Calculated properties

compound & system & theory & remark & principal ⁹¹Zr hyperfine value (smallest in size) [MHz] & principal ⁹¹Zr hyperfine value (middle in size) [MHz] & principal ⁹¹Zr hyperfine value (largest in size) [MHz] \\
\hline
baddeleyite (O2Zr) & F_O–F_i, charge +1, spin 1/2, on the O site with 3 Zr at a mean 2.09 Å, about C1 symmetry, nucleus: Zr with 7 O at 2.05 to 2.27 Å, 3.53 Å from the atom with the most spin & hybrid DFT (HSE06) & the isotropic part is numerically unsure by about 3 MHz; the isotropic part lacks core polarization & 1.37 & 1.68 & 1.74 \\